Computed values

sublimation Ga2(tBu)4(CH5N2)2(s) → Ga2(tBu)4(CH5N2)2(g) (CH5N2 has SMILES C[N-]N), hypothetical molecular crystal isostructural with the Al analogue, space group P21/c, 2 f.u. per primitive cell, ordered approximation to a disordered crystal
functional: rev-vdW-DF2
remark: this method missed its lab check on differences between like compounds
ΔE_ZPE (gas minus crystal): -1.1 kJ/mol

sublimation 1/3 Ag3(C5HF6N2)3(s) → AgC5F6HN2(g) (C5HF6N2 has SMILES FC(F)(F)c1cc(C(F)(F)F)[n-]n1), molecular solid, space group P-1, 2 f.u. per primitive cell, ordered approximation to the disordered crystal
functional: rev-vdW-DF2
remark: this method missed its lab check on differences between like compounds
ΔE_ZPE (gas minus crystal): -6.0 kJ/mol